Computed values

monoclinic hafnia (P21/c, #14), Ni replacing Hf, charge 0, spin 1, about C1 symmetry, nucleus: O with 1 Ni at 2.08 Å and 3 Hf at 2.09 to 2.20 Å, 2.08 Å from the atom with the most spin | PBEsol on HSE06 geometries (remark: the ground state is unsure; not a gapped ground state in this method) | isotropic hyperfine interaction with the oxygen-17 nucleus -25.8 MHz | b(¹⁷O) in A∥ = a + 2b -7.99 MHz | ¹⁷O quadrupolar coupling constant C_Q -2.36 MHz | net spin within the atom's Voronoi cell 0.108 electrons
gaseous CH2Cl, name: chloromethyl radical | CCSD(T)//ωB97X-D3(BJ) (remark: not checked against measurements) | ionization energy without geometry relaxation 8.80 eV | vertical EA 0.01 eV | anion vertical detachment energy 1.56 eV
diamond cubic silicon, substitutional Be atom, charge -2 | r²SCAN | d(Be–Si) for the 4 closest Si atoms 2.21 Å | spring constant along the Be–Si axis for each of the 4 nearest Si atoms 5.7 eV/Å²
bare Mo(110), ordered monolayer of the phosphonic acid C4H11O3P (R-PO(OH)2 → RPO3H* + ½ H2, R = butyl), 4.77 molecules per nm², 1 per cell | optB88-vdW on rev-vdW-DF2 geometries (remark: this kind of calculation missed its lab check; such changes were mostly too negative; noisy by about 0.05 eV) | work-function modification Δϕ due to the coating -2.73 eV
DB_As + H (As back-bonded to 2 Ga and 1 In) near the Al2O3/In0.5Ga0.5As(110) interface, 1.0 Å into the In0.5Ga0.5As from interface 2, the lower (110) face of In0.5Ga0.5As against Al2O3 | r²SCAN (remark: one site in one model; a lower structure may be missing; not checked against measurements) | binding energy (positive if bound) relative to interstitial H 8.0 Å into the In0.5Ga0.5As (Fermi level at the VBM of In0.5Ga0.5As) 0.77 eV | binding energy (positive if bound) relative to interstitial H 8.0 Å into the In0.5Ga0.5As (Fermi level at mid-gap of In0.5Ga0.5As) 0.77 eV | binding energy (positive if bound) relative to interstitial H 8.0 Å into the In0.5Ga0.5As (Fermi level at the CBM of In0.5Ga0.5As) 0.77 eV
antiferrodistortive STO, Cu replacing Ti, charge -1, spin 1, about C1 symmetry, nucleus: Ti with 6 O at 1.87 to 2.04 Å, 3.85 Å from the atom with the most spin, mean of 3 alike | HSE (remark: hardly checked against measurements for such a metal; some of the distortion may be the host's own) | ⁴⁷Ti principal hyperfine coupling constant (smallest in magnitude) -4.18 MHz | principal titanium-47 hyperfine parameter of intermediate magnitude -4.23 MHz | ⁴⁷Ti hyperfine matrix eigenvalue with the largest absolute value -6.41 MHz | core-polarization (CP) term of the ⁴⁷Ti contact hyperfine interaction 0.31 MHz
β-Si3N4(0001) with 6.0 NH2 and 6.0 NH per nm², band of the antisymmetric N-H stretch of weakly hydrogen-bonded NH2 bonded to Si (3 modes per cell) at the reacting site after the step N-H* + SiMe3(NMe2) → N-SiMe2(NMe2)* + CH4, 1.5 nm² cell | GGA-PBEsol (remark: such values missed their lab check in r2SCAN+rVV10; the product may have lower forms) | harmonic band position averaged over modes with intensities as weights 3508 cm-1
reaction Zn(dmap)* → Zn* + dmap* on Cu(111), dmap: 1-dimethylamino-2-propoxide | r2SCAN+rVV10//rev-vdW-DF2 (remark: this method puts whole depositions too far uphill) | reaction energy relative to isolated adsorbed species, without coadsorbate interactions 0.27 eV
reaction Co(iPr-dad)2(g) → Co(s) + 10/3 CH3CHCH2(g) + 4 HCN(g) + 2 CH4(g), iPr-dad: 1,4-diisopropyl-1,4-diazabutadiene | ωB97M(2) with measured sublimation enthalpies (remark: the same calculation in ωB97M-V missed its lab check) | 298 K reaction enthalpy 4.86 eV
CHOH_ad → COH_ad + H_ad on δ-Ni2Si (100) (Ni-terminated, axes b < a < c) | r2SCAN+rVV10//rev-vdW-DF2 (remark: not checked against measurements) | reaction energy relative to isolated adsorbed species, without coadsorbate interactions 0.26 eV
a-InGaZnO4, O atom (bonded to 2 In, 1 Ga and 1 Zn; 3.91 Å from the defect) at interstitial H (charge -1; as a hydroxyl; nearest metals Ga at 2.5 Å, In at 2.6 Å, Zn at 2.8 Å, Zn at 2.9 Å and In at 3.1 Å) | LAK on r2SCAN geometries (remark: such values missed their lab check; a learned potential made the glass; it may ionize in a larger cell; metals trap two of the electrons, and in HSE06 such forms are almost never as stable as charge +1) | oxygen-17 quadrupolar coupling C_Q 2.51 MHz
silicon vacancy close to the Si(001)/Si4O5N2 interface, 1.8 Å into the Si from interface 2, at a site bonded to 4 Si | HSE (remark: one site in one model) | net spin magnetic moment in charge state 0 0.00 μB | shortest Si···Si separation across the vacancy, charge state 0 3.11 Å
bcc molybdenum (110) junction with an approximately 4 Å thick melt-quenched MoO2 film at the interface, the lowest in energy of 3 small samples, listed from the bottom up, close-packed rows parallel | r²SCAN (remark: a learned potential made the glass; the film has reacted with the leads) | net Bader charge per unit area of the lower Mo 2.9 e/nm² | Bader charge per area on the MoO2 (positive = electron deficit) -12.4 e/nm² | net Bader charge of the upper Mo normalised to interface area 9.6 e/nm²
fluorinated β-Ga2O3(010) with 11.6 F/nm², ligand transfer F* + SiHCl(CH3)2 → H* + SiFCl(CH3)2, which hands H to a top Ga atom (originally bonded to 3 F and 2 O), 1.37 nm² cell | r2SCAN+rVV10 (remark: the surface is metastable, as it has a lower form) | ΔE_ZPE for the barrier measured from the adsorbed state -0.01 eV | zero-point vibrational energy correction to the TS energy, with separated reactants as the zero of energy -0.01 eV | zero-point energy contribution to the adsorption energy prior to reaction 0 eV | reaction ZPE change, ΔZPE_rxn (separated products minus separated reactants) -0.01 eV
a-Al2O3 with a surface OH coverage of 7.2 per nm², reaction O-H* + HfCpCl3 → O-HfCl3* + CpH (HfCpCl3 = trichloro(cyclopentadienyl)hafnium), 1.11 nm² cell | rev-vdW-DF2//r2SCAN+rVV10 (remark: r2SCAN+rVV10 missed its lab check on barriers; a higher saddle may lie on the way; includes a surface proton's move; one patch of a glass that a learned potential made; other bonds change too; the slab has a lower form) | transition-state energy relative to the adsorbed state 1.07 eV
diamond-cubic Ge (Fd-3m), Al on Ge's site, in its lowest form at each charge | DD-r2SCAN | triply degenerate eigenvalue of the elastic dipole tensor (q = -1, E_F = E_v, > 0 for dilatation of the crystal) 1.2 eV